Computed values

monoclinic Al1 Ca2 Nb1 O6 in P2_1/c, #14 by r²SCAN+rVV10 -> volume 11.0 Å³/atom
Hf5TiN6 in C2/m, (131) surface by BEEF-vdW, on RPBE's structures -> adsorption energy of H by BEEF-vdW -0.48 eV
orthorhombic Ge2 Ni1 Rh1 in Pmc2_1, #26 by r²SCAN -> energy of formation -0.41 eV/atom
tetragonal Cu1 Mg31 O32 in P4/mmm, #123 by r²SCAN (remark: the magnetic order is undecided) -> net moment 0.02 μB/atom